Calculated properties

## hydroxylated α-cristobalite SiO2(101) (single silanols, 4.9 OH/nm²), band of the rock of CH3 bonded to Hf (the lower in wavenumber of 2 such; one mode per cell) at the reacting site after the step O-H* + HfCp2Me2 → O-Hf(C5H5)2Me* + CH4, 1.6 nm² supercell
rev-vdW-DF2 results
remark: such values missed their lab check in r2SCAN+rVV10; the product may have lower forms; less sure, as it couples to atoms that were held
harmonic wavenumber: 577 cm-1